{"compound": "clean amorphous InGaZnO₄", "system": "surface Zn atom (bonded to 3 O, and to I of the adsorbate; 0.9 Å below the adsorbate-free surface's top heavy atom; one of 3 alike) beside reacted SiH2I2 (split into H2ISi (on O) and I (on Zn)), coverage 0.86 per nm²", "method": "HSE06 ΔSCF on r2SCAN+rVV10 geometries", "remark": "its lab check passed, but had no case like this; one small patch, and a learned potential made the glass; other products may be lower", "Zn 2p3/2 core-level shift with respect to the substrate line [eV]": 0.82}